Calculated properties

## baddeleyite (ZrO$_2$), complex of a Nb substitutional on Zr and a Sr substitutional on Zr, charge 0, spin 1/2, about C1 symmetry, nucleus: Zr with 7 O at 2.03 to 2.48 Å, 2.04 Å from the atom with the most spin
HSE06 hybrid DFT results
remark: this charge is never the stable one
⁹¹Zr quadrupole coupling constant C$_Q$: 30.4 MHz
quadrupolar asymmetry parameter η$_Q$: 0.47
Voronoi spin population of the atom: -0.018 electrons
integrated s spin density inside the atomic PAW sphere: -0.003 electrons
integrated p spin density inside the atomic PAW sphere: -0.001 electrons
d-orbital spin population in the atom's PAW sphere: -0.013 electrons